Within LAK on r2SCAN geometries, an In atom (with a share of the trapped electrons; neighbours O at 2.06, 2.20, 2.27 and 2.54 Å; nearest metal In at 2.88 Å; 1.86 Å from the defect) at an O vacancy (charge 0; the missing O was bonded to 3 In; nearest metals In at 1.9 Å, In at 2.0 Å, In at 2.1 Å, Zn at 2.9 Å and Ga at 3.4 Å) in amorphous InGaZnO4 quenched at 3 K/ps (remark: such values missed their lab check, which had only other elements; a learned potential made the glass; the sign means little, as η is near 1) is found to have a ¹¹⁵In NMR quadrupolar coupling parameter C_Q of 306 MHz and an EFG tensor asymmetry of 0.93.
An In atom (with a share of the trapped electrons; neighbours O at 2.15, 2.21, 2.24, 2.27 and 2.42 Å; nearest metal In at 3.20 Å; 1.81 Å from the defect) at an O vacancy (charge 0; the missing O was bonded to 3 In; nearest metals In at 1.8 Å, In at 1.8 Å, In at 3.0 Å, In at 3.2 Å and In at 3.5 Å) in amorphous 10:1:1 indium-gallium-zinc oxide was studied in HSE06 on r2SCAN geometries (remark: such values missed their lab check, which had only other elements; a learned potential made the glass), where its ¹¹⁵In NMR quadrupolar coupling parameter C_Q equals -164 MHz and its EFG tensor asymmetry equals 0.11.
Within LAK on r2SCAN geometries, an In atom (bonded to 5 O; 3.18 Å from the defect) at an O vacancy (charge +2; the missing O was bonded to 4 In; nearest metals In at 2.0 Å, In at 2.4 Å, In at 2.5 Å, In at 2.7 Å and In at 3.2 Å) in amorphous In2O3 (remark: such values missed their lab check, which had only other elements; a learned potential made the glass; includes a lasting rearrangement of the glass) is found to have a ¹¹⁵In NMR quadrupolar coupling parameter C_Q of 160 MHz.
Within LAK on r2SCAN geometries, an In atom (bonded to 5 O at 2.04 to 2.21 Å) in amorphous 4:1:1 indium-gallium-zinc oxide (defect-free, melt-quenched sample 1) (remark: such values missed their lab check, which had only other elements; a learned potential made the glass) is found to have a ¹¹⁵In NMR quadrupolar coupling parameter C_Q of 124 MHz.
Within r²SCAN, an In atom (bonded to 6 O; to 5 O without the defect; 2.76 Å from the defect) at interstitial H (charge -1; as a hydroxyl; nearest metals Ga at 2.5 Å, Ga at 2.6 Å, In at 2.7 Å, In at 2.7 Å and In at 2.8 Å) in amorphous 2:1:1 indium-gallium-zinc oxide (remark: such values missed their lab check, which had only other elements; a learned potential made the glass; metals trap two of the electrons, and in HSE06 such forms are almost never as stable as charge +1; includes a lasting rearrangement of the glass) is found to have a ¹¹⁵In NMR quadrupolar coupling parameter C_Q of 232 MHz and an EFG tensor asymmetry of 0.35.
Within LAK on r2SCAN geometries, an In atom (with a share of the trapped electrons; neighbours O at 2.13, 2.24 and 2.28 Å; nearest metal In at 2.94 Å; 1.91 Å from the defect) at an O vacancy (charge 0; the missing O was bonded to 4 In; nearest metals In at 1.9 Å, In at 2.1 Å, In at 2.2 Å, Ga at 3.3 Å and In at 3.6 Å) in non-crystalline In-Ga oxide of metal composition In:Ga = 1:2 (remark: such values missed their lab check, which had only other elements; a learned potential made the glass) is found to have a ¹¹⁵In NMR quadrupolar coupling parameter C_Q of -250 MHz and an EFG tensor asymmetry of 0.71.
An In atom (bonded to 5 O; 2.99 Å from the defect) at interstitial H (charge -1; as H on metal; nearest metals Ga at 1.8 Å, In at 1.8 Å, Zn at 2.9 Å, In at 3.0 Å and In at 3.3 Å) in amorphous 3:1:2 indium-gallium-zinc oxide was studied in HSE06 on r2SCAN geometries (remark: such values missed their lab check, which had only other elements; a learned potential made the glass; usually not the lowest form at this charge), where its ¹¹⁵In NMR quadrupolar coupling parameter C_Q equals -297 MHz.
Within r²SCAN, an In atom (bonded to 6 O; 2.79 Å from the defect) at interstitial H (charge +1; as a hydroxyl; nearest metals Zn at 2.4 Å, In at 2.5 Å, In at 2.8 Å, In at 3.0 Å and In at 3.1 Å) in amorphous 5:1:3 indium-gallium-zinc oxide (remark: such values missed their lab check, which had only other elements; a learned potential made the glass) is found to have a ¹¹⁵In NMR quadrupolar coupling parameter C_Q of 190 MHz and an EFG tensor asymmetry of 0.21.